Calculated properties

With r2SCAN on r2SCAN+rVV10 geometries, we obtain for reacted AlMe2Cl (split into CH3AlCl (on O) and CH3 (on O)) on bare a-InGaZnO$_{4}$ (0.86 nm⁻² coverage) (remark: one small patch, and a learned potential made the glass; other products may be lower) a shift of the vacuum level by the adsorbate (relative to the adsorbate-free surface) of -0.79 eV.
With r2SCAN on r2SCAN+rVV10 geometries, we obtain for the adsorbed product of the step O-BCl2* + H2O → O-BCl(OH)* + HCl (earlier: BCl3 binds at O-H and loses Cl as HCl) on (101) face of alpha-cristobalite SiO$_{2}$ carrying 4.9 hydroxyls per square nanometre as single silanols (0.61 nm⁻² coverage) (remark: the product may have lower forms) a shift of the vacuum level by the adsorbate (relative to the adsorbate-free surface) of 0.10 eV.
Calculations on reacted trisilylamine (rearranged) on bare MgO(100) (coverage 0.71 per nm²) with r2SCAN on r2SCAN+rVV10 geometries (remark: other products may be lower) yield a shift of the vacuum level by the adsorbate (relative to the adsorbate-free surface) of 1.01 eV.
With r2SCAN on r2SCAN+rVV10 geometries, we obtain for the adsorbed product of the step N-AlMe(OiPr)* + NH3 → N-Al(NH2)(OiPr)* + CH4 (earlier: AlMe2(OiPr) monomer binds at N-H and loses Me as CH4) on NH$_{2}$- and NH-covered beta-phase Si$_{3}$N$_{4}$(0001) (6.0 and 6.0 per nm², respectively) (0.67 nm⁻² coverage) (remark: the product may have lower forms) a shift of the vacuum level by the adsorbate (relative to the adsorbate-free surface) of 0.24 eV.
Calculations on intact adsorbed SiF4 on bare AlN(10$\bar{1}$0) surface (1.08 nm⁻² coverage) with r2SCAN on r2SCAN+rVV10 geometries (remark: at best metastable, as a reacted form is lower) yield a shift of the vacuum level by the adsorbate (relative to the adsorbate-free surface) of -0.62 eV.
Calculations on reacted CF2 (split into CHF (with H from the slab, on O) and F (on Hf)) on surface-hydroxylated m-HfO$_{2}$($\bar{1}$11) (2.3 OH_t and 2.3 OH_br per nm²) (0.76 nm⁻² coverage) with r2SCAN on r2SCAN+rVV10 geometries (remark: other products may be lower) yield a shift of the vacuum level by the adsorbate (relative to the adsorbate-free surface) of 0.01 eV.
Calculations on the adsorbed product of the step HfCl4 → HfCl3* + Cl* on bare Si(100), with buckled dimers (p(2×2)) (coverage 0.85 per nm²) with r2SCAN on r2SCAN+rVV10 geometries (remark: the product may have lower forms) yield a shift of the vacuum level by the adsorbate (relative to the adsorbate-free surface) of 0.49 eV.
Calculations on intact adsorbed GaMe on hydroxylated α-Al2O3(0001), with 15.3 bridging OH per nm² (coverage 0.73 per nm²) with r2SCAN on r2SCAN+rVV10 geometries yield a shift of the vacuum level by the adsorbate (relative to the adsorbate-free surface) of 0.52 eV.